short-circuited Pt(001)/BaTiO₃(001)/Pt(001) capacitor with a tetragonal P4mm film, TiO₂-terminated film of 17 cation planes under -1% biaxial strain, fcc Pt electrodes coherently strained to the film, sharp interfaces, monodomain | r2SCAN+rVV10 (remark: not checked against measurements; carriers spilled into the film in r2SCAN+rVV10, so barriers and fields reflect a pinned band edge, not the interface) | P_z(E = 0) of the mid-film structure: 33.0 μC cm⁻²
ZrCp(NMe2)3 adsorbed on α-cristobalite SiO2(101) with 4.9 Si-CH3 per nm², coverage 0.61 per nm², intact | RPBE-D3//r2SCAN+rVV10 (remark: not checked against measurements) | adsorption energy (negative if bound): -0.63 eV
amorphous Ga2O3, Ga atom (bonded to 5 O; 3.54 Å from the defect) at interstitial H (charge +1; as a hydroxyl; nearest metals Ga at 2.2 Å, Ga at 2.3 Å, Ga at 2.6 Å, Ga at 2.9 Å and Ga at 2.9 Å) | LAK on r2SCAN geometries (remark: such values missed their lab check; a learned potential made the glass; includes a lasting rearrangement of the glass) | ⁷¹Ga quadrupolar coupling constant C_Q: 10.6 MHz
cubic magnesium monoxide (Fm3̄m, #225), Mg primary knock-on atom (PKA), 6 O nearest neighbours, 184-atom supercell at 0 K, initial velocity ~3° from [111] and 52° from the vector to one of those neighbours, aimed to miss the O atom 3.6 Å ahead by 0.2 Å | r2SCAN molecular dynamics | largest single-atom E_kin excluding the struck atom, following a recoil of 35.7 eV: 14.4 eV | largest single-atom E_kin excluding the struck atom, following a recoil of 42.8 eV: 20.0 eV | largest single-atom E_kin excluding the struck atom, following a recoil of 51.4 eV: 27.0 eV | largest single-atom E_kin excluding the struck atom, following a recoil of 61.6 eV: 35.5 eV | largest single-atom E_kin excluding the struck atom, following a recoil of 67.5 eV: 40.5 eV | largest single-atom E_kin excluding the struck atom, following a recoil of 74 eV: 46.0 eV
SF4 adsorbed on hydroxylated α-Al2O3(0001), with 15.3 bridging OH per nm², coverage 0.73 per nm², intact | HSE06-D3//r2SCAN+rVV10 (remark: not checked against measurements) | adsorption energy (negative if bound): -0.67 eV
amorphous InGaZnO₄ with an areal OH density of 6.9 groups/nm², reaction O-Si(SiCl3)Cl2* + H2O → O-Si(SiCl3)Cl(OH)* + HCl (co-reactant's ligand exchange; following O-H* + Si2Cl6 → O-Si(SiCl3)Cl2* + HCl; the grafted Si is bonded to one O of the surface; SiCl3 = trichlorosilyl), surface cell area 1.16 nm² | transition-state theory on HSE06-D3(BJ)//r2SCAN+rVV10 (remark: r2SCAN+rVV10 missed its lab check on barriers; one patch of a glass that a learned potential made) | base-10 logarithm of the rate constant (s⁻¹) at 300 °C, with an intermediate as the initial state: 5.7 | base-10 logarithm of the rate constant (s⁻¹) at 400 °C, with an intermediate as the initial state: 6.8
a-In₂O₃, In atom (bonded to 5 O at 2.05 to 2.30 Å), pristine structure from quench run 3 | r²SCAN (remark: such values missed their lab check, which had only other elements; a learned potential made the glass) | nuclear quadrupole interaction constant C_Q(¹¹⁵In): -255 MHz | EFG asymmetry parameter η: 0.39
amorphous HfO2 with 6.7 F per nm², ligand transfer F* + Al(CH3)3 → CH3* + AlF(CH3)2, which hands CH3 to a top Hf atom (originally bonded to 5 F and 1 O), 1.19 nm² cell | HSE06-D3(BJ)//r2SCAN+rVV10 (remark: not checked against measurements; one patch of a glass that a learned potential made; the surface is metastable, as it has a lower form) | reactant adsorption energy before reaction (negative means binding): -1.19 eV | energy of reaction between the separated reactants and the separated products: 0.16 eV | reaction energy before product desorption, relative to the separated reactants: -1.52 eV | desorption energy of the product molecule: 1.68 eV